DFT results

[DFT-r2SCAN] CoP2RbZn (I-4m2): theoretical band gap = 0.00 eV
[r2SCAN+U] Mn2NaO4 (Pm): largest atomic moment = 3.16 μB, magnetisation = 0.00 T, lead of parallel spins over the best other order = -14 meV per magnetic atom
[DFT-PBE] DySbTe (P4/nmm) (remark: 4f moments left out): net moment = 0.00 μB per atom
[DFT-r2SCAN] GeNbRh (Pnma): shear modulus = 98.7 GPa, Young's modulus = 258 GPa